r²SCAN+rVV10 gives the etch step (*N)2SiF2 + CHF3(g) → (*N)SiF3 + *N(CHF2) (CHF3 breaking the Si-N back bond; once the site has reacted with 1 HF) on amorphous Si3N4 with 4.3 × 10¹⁴ F/cm² and 4.3 × 10¹⁴ NH/cm² (Si site with initial bond lengths Si-F 1.58, 1.58 Å and Si-N 1.72, 1.74 Å, breaking the 1.72 Å bond, 1.16 nm² cell) (remark: this method missed its lab check on barriers; its edge-sharing tetrahedra may be unusually reactive; one patch of a glass that a learned potential made; one site of one small amorphous model; the surface is metastable, as it has a lower form) an E_a (from the adsorbed state) of 3.00 eV, a transition-state energy relative to the separated reactants of 2.59 eV, an activation energy of the reverse reaction of 3.38 eV and an overall energy barrier (largest rise from any state to a later one) of 3.00 eV.

scalar-relativistic r²SCAN predicts that a single gas-phase pair of neutral K and Ni atoms (most stable electronic state found, E = 0 for the dissociated atoms) (remark: not checked against measurements) has a pair interaction energy at an interatomic distance of 0.2 Å of 9995.7 eV, a pair interaction energy at an interatomic distance of 0.25 Å of 6193.9 eV, a pair interaction energy at an interatomic distance of 0.3 Å of 3980.8 eV, a pair interaction energy at an interatomic distance of 0.35 Å of 2669.1 eV, a pair interaction energy at an interatomic distance of 0.4 Å of 1869.9 eV and a pair interaction energy at an interatomic distance of 0.45 Å of 1362.1 eV.

ωB97M-V/SMD//B3LYP-D4 predicts that the aqueous cleavage of the Si-O bond of Si(OH)2-O in the ring Si(OH)2O(Si(OH)2O)2 (a cluster model of strained SiO2) by HF (3 further explicit waters, etchant at 1 mol/L, associative path) (remark: this method missed its lab check; the change with temperature is unreliable) has a maximum Gibbs energy rise from the reactants or any minimum to a later transition state at 80 °C of 58.5 kJ mol⁻¹ and a decadic logarithm of the Eyring–Polanyi rate per bond in s⁻¹ at 80 °C with etchant at 1 mol dm⁻³ of 4.2.

RPBE//r²SCAN+rVV10 predicts that the ligand transfer F* + SiCl4 → Cl* + SiFCl3, which hands Cl to a top Ga atom (originally bonded to 3 F and 2 O; already with 2 Cl in place of as many F) on fluorinated β-Ga2O3 (010) surface with an F coverage of 11.6 nm⁻² (1.37 nm^2 surface supercell) (remark: r2SCAN+rVV10 missed its lab check on barriers; other bonds change too; the surface is metastable, as it has a lower form) has a reverse barrier height referenced to the adsorbed products of 2.83 eV.

HSE06 predicts that Sc on Si's site in α-quartz SiO2 [P3221] (charge 0, spin 1/2, about C1 symmetry, nucleus: O with 2 Si at 1.60 to 1.63 Å, 2.52 Å from the atom with the most spin) (remark: HSE06, which gave the structure, may spread the hole too far) has a smallest-magnitude principal value of the ¹⁷O hyperfine tensor of 11.3 MHz, a ¹⁷O principal hyperfine coupling constant (middle by magnitude) of 11.5 MHz, a ¹⁷O HFC principal value A_ii (greatest in magnitude) of -35.9 MHz and a core spin-polarisation contribution to A_iso(¹⁷O) of 13.0 MHz.

rev-vdW-DF2 gives CH2N adsorption on Ni-terminated δ-Ni2Si(100), axes ordered b < a < c a sum of net atomic Bader charges over the adsorbate of -0.76 e, a work-function difference between the surface with and without the adsorbate, one adsorbate per 1.05 nm² of -0.50 eV and a highest harmonic wavenumber of the adsorbate of 3050 1/cm.

rev-vdW-DF2 predicts that SiH2F on the (321) surface of molybdenum (remark: this method missed its lab check) has a formation energy E_f with respect to gaseous HF, SiH4 and H2 of -3.70 eV.

r²SCAN+rVV10 gives the reaction [CHO2]* + MoCl5 → Cl* + [CHO2]MoCl4* at a full inhibitor layer of HCOOH (bound by HCOOH + OH* → CHO2* + H2O; 4.5 per nm²) on amorphous Al2O3 with 7.2 OH/nm² (simulation cell cross-section 1.11 nm²) (remark: an unconfirmed saddle; one patch of a glass that a learned potential made; the slab has a lower form) a d(Mo–O) of the reacting pair at the TS of 2.03 Å, a d(Cl–Al) of the reacting pair at the TS of 2.39 Å, a d(Mo–Cl) of the reacting pair at the TS of 2.47 Å and a d(O–Al) of the reacting pair at the TS of 2.73 Å.

r2SCAN gives F hopping between interstitial positions in trigonal Ta2N [P-31m] (remark: not checked against measurements; reaching this path from the most stable site may cost more) a migration barrier for 3D diffusion without ZPE correction of 1.23 eV and a zero-point-corrected energy barrier to three-dimensional migration of 1.21 eV.

transition-state theory on optB88-vdW//r²SCAN+rVV10 (no better than guessing on published processes) gives the initial uptake of bis(ethylcyclopentadienyl)ruthenium after the inhibitor hexanethiol (100 Pa; a layer with a one-molecule gap in each cell wherever it stays) on clean (100) face of TiN versus amorphous Si3N4 carrying 4.3 NH2 and 4.3 NH groups per square nanometer (P_prec = 10 Pa) (remark: r2SCAN+rVV10 missed its lab check on sticking probabilities; first steps on ideal surfaces, not a film's selectivity; one patch of a glass that a learned potential made; the slab has a lower form; this approach missed its lab check on selectivity; uptake on Si3N4 is rough; uptake on TiN(100) may be too low) a decimal log of the ratio of uptake rates on TiN(100) and on Si3N4 at 150 °C of -12.9 and a decimal log of the ratio of uptake rates on TiN(100) and on Si3N4 at 250 °C of -10.3.

optB88-vdW//rev-vdW-DF2 gives SiH2F2* on tetragonal MoSi2(110) (Mo/Si termination) (remark: the same calculation in rev-vdW-DF2 missed its lab check on binding energies) an adsorption free energy in the harmonic approximation at 200 °C and 10 Pa of 0.04 eV, an adsorption free energy in the harmonic approximation at 300 °C and 10 Pa of 0.29 eV and an adsorption free energy in the harmonic approximation at 400 °C and 10 Pa of 0.54 eV.

rev-vdW-DF2 gives an antiparallel bilayer of HfS2 in AbC AcB stacking (at -2% biaxial strain, sites lettered from the bottom, anions in capitals) (remark: not checked against measurements; sensitive to the choice of valence shells) a perpendicular distance between facing atomic planes of neighbouring layers of 3.008 Å.

dielectric-dependent range-separated hybrid r²SCAN predicts that Ru_Mo point defect in suspended monolayer 2H-MoS2 has a preferred charge state when the Fermi level lies at the middle of the band gap of 0.00 e, a highest stable charge state of 2 e and a lowest accessible stable charge state q of -1 e.

PBE0-D3(BJ) predicts that the gas-phase reaction WO(NEtMe)4 → WO(NEtMe)3 + NEtMe (remark: not checked against measurements) has a BDE_298 of 225.5 kJ mol⁻¹ and a reaction entropy ΔS_r (298 K, 1 bar) of 249 J/(mol K).

a collision-limit estimate on CCSD(T)//PBE0-D3(BJ) gives the gas-phase reaction Ta(NtBu)I3 → Ta(NtBu)I2 + I (remark: not checked against measurements) a maximum possible log10 k∞ at 200 °C, k∞ in s⁻¹ of -19.1, a maximum possible log10 k∞ at 300 °C, k∞ in s⁻¹ of -12.6 and a maximum possible log10 k∞ at 400 °C, k∞ in s⁻¹ of -8.0.

r²SCAN+rVV10 predicts that rock-salt-structured MgO with Mg-site Ca substitution (1 in 16 f.u.) (stress-free, space group Im-3m) (remark: not checked against measurements) has a calculated E_g of 5.5 eV.

r²SCAN+rVV10 predicts that the reaction [C2H5O]* + Hf(NMe2)4 → NMe2* + [C2H5O]Hf(NMe2)3 (Hf(NMe2)4 = tetrakis(dimethylamido)hafnium) at a full inhibitor layer of ethanol (bound by EtOH → C2H5O* + ½ H2; 6.7 per nm²), less one molecule per cell, on clean TiN(100) (simulation cell cross-section 1.78 nm²) has a d(Hf–O) of the reacting pair at the TS of 2.20 Å, a d(N–Ti) of the reacting pair at the TS of 2.07 Å and a d(Hf–N) of the reacting pair at the TS of 2.85 Å.

r²SCAN with a full core hole predicts that an O atom (neighbours Zn at 1.95 Å (which has 4 O), Ga at 1.97 Å (4 O), Zn at 2.02 Å (4 O), Zn at 2.18 Å (5 O)) in amorphous InGaZnO4 (cooled at 3 K/ps) (defect-free, quenched sample 2, 1 eV broadening, energy scale calibrated to ZnO's measured peak) (remark: such values missed their lab check; a learned potential made the glass) has an oxygen K-edge XAS onset (0.25 Mb cross-section threshold) of 532.18 eV, a normalized first moment of the O K-edge XAS spectrum over 528–548 eV of 538.28 eV, a position of the 1st of 3 absorption peaks at the O K edge of 534.9 eV, an O K-edge absorption peak energy (2nd of 3 peaks) of 537.7 eV and a position of the 3rd of 3 oxygen K-edge X-ray absorption peaks of 543.3 eV.

HSE06 on r²SCAN geometries gives an In atom (neighbours O at 2.04, 2.09, 2.18, 2.18 and 2.42 Å; nearest metal Ga at 3.04 Å; 5.27 Å from the defect) at an O vacancy holding one H (charge 0; as H on metal; the missing O was bonded to 2 In, 1 Ga and 1 Zn; nearest metals In at 1.9 Å, Zn at 2.0 Å, Ga at 2.6 Å, In at 2.6 Å and Zn at 3.0 Å) in amorphous In-Ga-Zn oxide (In:Ga:Zn = 1:3:6) (remark: a learned potential made the glass; this form is never the stable one in HSE06) a s-channel spin population in the atom's projector augmented-wave sphere of 0.006 electrons, a p spin population ρ_p inside the atom's PAW sphere of 0.007 electrons and a d spin density integrated over the atom's PAW sphere of 0.007 electrons.

r2SCAN gives an O atom (neighbours Ga at 1.91 Å (which has 4 O), Ga at 1.95 Å (4 O), In at 2.23 Å (5 O), In at 2.30 Å (4 O); 2.88 Å from the defect) at an O vacancy (charge +1; the missing O was bonded to 3 In and 1 Ga; nearest metals In at 2.4 Å, In at 2.4 Å, In at 2.6 Å, Ga at 2.9 Å and Zn at 3.1 Å) in amorphous In-Ga-Zn-O (In:Ga:Zn = 1:2:1) (remark: not checked against measurements; a learned potential made the glass; it may ionize in a larger cell; this form is never the stable one in HSE06) an isotropic component of the ¹⁷O hyperfine tensor of -131 MHz, a ¹⁷O hyperfine principal value (smallest in magnitude) of -118 MHz, a principal ¹⁷O hyperfine coupling constant of intermediate magnitude of -119 MHz and a principal ¹⁷O HFCC (largest in magnitude) of -156 MHz.

r2SCAN gives ZrO2 with the monoclinic P21/c structure, Ba acceptors on 3.12% of the cation sublattice, O-site vacancies (1.56%) providing charge compensation (lattice-matched to the polar phase's (001) plane under +1% biaxial strain, own minimum-energy orientation, cation disorder from a single Zr31BaO63 SQS) (remark: not checked against measurements) a mean static dielectric constant at fixed strain of 21.6, a strain-clamped static relative permittivity normal to the film, longest cell axis out of plane and unique twofold axis in plane of 18.1, an average ion-clamped dielectric constant ε_∞ of 4.86, a smallest principal value of ε_r^S (static) of 17.7, a middle eigenvalue of the static dielectric tensor at fixed strain of 23.2 and a maximum principal value of the clamped static dielectric tensor (constant strain) of 24.0.

harmonic transition-state theory on rev-vdW-DF2 gives the reaction Ru(PhEt)(chd)* → Ru(cyclo[C(CHCH3)CHCHCHCHCH])(chd)* + H* on Ru(0001) precovered with 5.0 H per nm² (1.59 nm² cell, PhEt: ethylbenzene, chd: 1,3-cyclohexadiene) (remark: this method missed its lab check on clean surfaces' barriers; the search may have missed a lower arrangement of the layer; may be too fast, as any rise to the separated fragments isn't counted) a log10 k_fwd (s⁻¹) at 200 °C of 11.0, a log10 k_fwd (s⁻¹) at 300 °C of 11.4 and a log10 k_fwd (s⁻¹) at 400 °C of 11.7.

transition-state theory on PBE0-D3(BJ) on r²SCAN+rVV10 geometries predicts that one CH4 molecule in H-free amorphous silicon oxycarbide with 9 at.% C (Si42C10O64 model) (remark: not checked against measurements; the glass is a bond-switching model; uncertain by an order of magnitude or more; a real film may be far more permeable) has a base-10 logarithm of the dilute-gas permeability P in mol/(m s Pa) at 200 °C, median across 5 cells of -28.2, a base-10 logarithm of the dilute-gas permeability P in mol/(m s Pa) at 400 °C, median across 5 cells of -24.4 and a base-10 logarithm of the dilute-gas permeability P in mol/(m s Pa) at 900 °C, median across 5 cells of -20.3.

scalar-relativistic r²SCAN gives an isolated pair of neutral Mn and Zr atoms (lowest electronic state found, relative to the separate atoms) (remark: not checked against measurements; r2SCAN's free Zr atom has a configuration that isn't the lowest in CCSD(T)) a pair interaction energy at an interatomic distance of 1.5 Å of 3.451 eV, a pair interaction energy at an interatomic distance of 1.6 Å of 0.999 eV, a pair interaction energy at an interatomic distance of 1.8 Å of -1.117 eV and a pair interaction energy at an interatomic distance of 2 Å of -1.651 eV.

r²SCAN with spin–orbit coupling + Boltzmann transport predicts that hexagonal PdBi [P63/mmc] (remark: the same calculation in r2SCAN missed its lab check) has a λ_a at 295 K, electron mean free path from (ρλ)_a/ρ_ph,a of 8.73 nm, an electron mean free path in the c direction at 295 K, as the ρλ product over the electron-phonon resistivity of 8.39 nm, a current-weighted average electronic mean free path in the a direction at 295 K of 9.39 nm and a current-weighted electron mean free path along the c axis at 295 K of 9.78 nm.

scalar-relativistic Hartree-Fock predicts that a single gas-phase pair of neutral O and Zr atoms (most stable electronic state found, E = 0 for the dissociated atoms) (remark: not checked against measurements) has a pair interaction energy at an interatomic distance of 0.15 Å of 10539.5 eV, a pair interaction energy at an interatomic distance of 0.2 Å of 6197.2 eV, a pair interaction energy at an interatomic distance of 0.25 Å of 3940.6 eV, a pair interaction energy at an interatomic distance of 0.3 Å of 2589.8 eV, a pair interaction energy at an interatomic distance of 0.35 Å of 1762.0 eV and a pair interaction energy at an interatomic distance of 0.4 Å of 1240.9 eV.

HISS gives oxygen vacancy (V_O) close to the interface between amorphous HfO2 and amorphous In2O3 (a-In2O3, 6.5 Å from interface 1, 4-In-bonded site, E_F at a-In2O3 VBM, chemical potential from the O2 molecule) (remark: one site in one model; a charge may be bound only by the small cell; not checked against measurements) a defect formation energy in charge state +1 of 0.96 eV.

HSE06 gives a vacancy of Zr in monoclinic ZrO2 [P21/c] (in its lowest form at each charge) (remark: not checked against measurements) a lowest principal value of the elastic dipole tensor for q = -4, E_F = E_VBM (positive = expansive) of -1.0 eV, an intermediate principal value of the elastic dipole tensor (positive = expansive) for charge state -4, Fermi level at the VBM of 10.0 eV and a highest principal component of the elastic dipole tensor, P_max (charge state -4, Fermi level at the valence band maximum, positive for expansion of the host) of 21.6 eV.

ωB97M-V//PBE0-D3(BJ) gives the gas-phase reaction Ru(Me-amd)2(CO)2 + H2 → RuH(Me-amd)(CO)2 + HMe-amd (Me-amd: N,N'-dimethylacetamidinato) (remark: not checked against measurements; oxidative addition wasn't searched) an enthalpy of activation, ΔH‡, at T = 298 K for a single step, with separated reactants as the zero of enthalpy of 94.9 kJ mol⁻¹, a Gibbs free energy of activation at 298 K and 1 bar (one step, relative to separated reactants) of 131 kJ mol⁻¹, a Gibbs free energy of activation at 500 K and 1 bar (one step, relative to separated reactants) of 154 kJ mol⁻¹ and a Gibbs free energy of activation at 700 K and 1 bar (one step, relative to separated reactants) of 177 kJ mol⁻¹.

DD-RSH-CAM predicts that the point defect W_C in 4H-SiC [P63mc] (site 2b, first coordination shell 4 × Si, average site–Si distance 1.88 Å) has a closest tungsten–carbon distance, charge state +3 of 2.16 Å, a Δr(W) from the lattice site, q = +3 of 1.60 Å, a closest tungsten–carbon distance, charge state +2 of 2.21 Å, a Δr(W) from the lattice site, q = +2 of 1.54 Å, a closest tungsten–silicon distance, charge state +1 of 2.23 Å and a Δr(W) from the lattice site, q = +1 of 1.12 Å.

r2SCAN gives Al/Ce co-doped o-HfO2 (nonpolar Pbcn, 6.25 cation% Al, 3.12 cation% Ce, 1.56% of O sites vacant for charge compensation) (fully relaxed, single Hf29Al2CeO63 SQS) (remark: not checked against measurements) an energy relative to the polar o-phase (Pca2_1) of 17.2 meV per formula unit.

r2SCAN gives (111) cleavage through a layer of substitutional Li on Rh sites in cubic Rh [Fm-3m] (4.0 Li atoms/nm² (1 per 4 primitive surface cells), charge-neutral supercell, cleaved between atomic layers 2.19 Å apart) a largest site magnetic moment with the two halves pulled rigidly apart by 2.2 Å of 0.42 μ_B and a maximum atomic moment m_max in the large-separation limit of rigid cleavage of 0.41 μ_B.